DFT results

r2SCAN+U+rVV10 run on K3NaFeCl6 (space group C2/c) (remark: elastically unstable) finished: elastic constant (C11) = 43.2 GPa, elastic constant (C12) = 15.7 GPa, elastic constant (C13) = 15.9 GPa, elastic constant (C22) = 39.6 GPa, elastic constant (C23) = 13.9 GPa, elastic constant (C33) = 42.5 GPa
r2SCAN run on Mg2CoSn2 (space group P21/m, monoclinic) finished: elastic constant (C46) = 3.5 GPa